Q: What does DFT (r2SCAN) give for Li$_2$ZnNiF$_7$ (#46)?
A: The largest local spin magnetic moment μ$_{spin}$ is 2.200 μB.

Q: What does DFT (PBEsol) give for BaSr$_3$Hf$_4$O$_{12}$ (#38)?
A: The heat of formation is -3.48 eV per atom.

Q: What does optPBE-vdW give for InAl4AsSb4 (Imm2)?
A: The calculated band gap is 0.91 eV.

Task: estimate the PET-MAD-S 1.6 (machine-learned potential) result for AgCu$_5$ (#189).
Answer: stiffness matrix element C44 37.90 GPa, VRH Poisson's ratio 0.348, longitudinal acoustic velocity (polycrystalline average) 4.431 km/s, polycrystalline shear wave velocity 2.137 km/s and Debye characteristic temperature from elastic data 308.2 K